crystal & case & functional & remark & result \\
\hline
gas-phase reaction Ta(CH3)3Cl2 → Ta(CH3)3Cl + Cl & - & a collision-limit estimate on PBE0-D3(BJ) with Lindemann falloff & not checked against measurements & log₁₀ k$_{ub}$ (s⁻¹), upper bound at T = 300 °C and p(N$_2$) = 100 Pa -20.0 \\
interstitial O in amorphous In-Ga-Zn oxide (In:Ga:Zn = 1:3:2) & at a site where it rests at charge 0 as a peroxide ion, with O bonded to Ga at 1.92 Å, Zn at 2.12 Å, and O bonded to Ga at 1.89 Å, Zn at 2.00 Å & HSE06 (relaxed in HSE06) & a learned potential made the glass; not checked against measurements, and a related check on crystals missed; one site in one model & E$_c$ − ε(-1/0) 0.73 eV; E$_c$ − ε(-2/-1) 1.50 eV; ε(-2/0) − E$_v$ 1.74 eV; ε(-1/0) − E$_v$ 2.12 eV; ε(-2/-1) − E$_v$ 1.36 eV \\
Ge dangling bond back-bonded to two Ge and one O near the GeO$_2$/Ge(001) interface & 0.9 Å into the Ge from interface 1, total charge 0, reaction: Ge-H + H2O → Ge-OH + H2 & HISS & one path at one site in one model; an end point may not be fully relaxed; the path dips below its start; the products have a lower arrangement; not checked against measurements & energy difference between final and initial states, E$_f$ − E$_i$ 0.49 eV \\
gas-phase dissociative ionization e⁻ + SiH(OEt) → Si(OEt) + H⁺ + 2 e⁻ & - & ωB97M-V//ωB97X-D3(BJ) & not checked against measurements & reaction threshold energy from thermochemistry at 0 K 16.67 eV \\